First-principles data

| Crystal | Symmetry | Method | Result |
|---|---|---|---|
| ZnCo2N2 | C2/m | r2SCAN meta-GGA | site magnetic moment (max.) 1.89 μB; net magnetization 0.00 T; Fermi-level spin polarization magnitude 0.00 %; magnetic energy difference ΔE = E_other − E_FM (lowest-energy other order) -98 meV per magnetic atom |
| Ca2NiF6 | P-3 | r2SCAN+U+rVV10 | ΔE_f -3.58 eV per atom |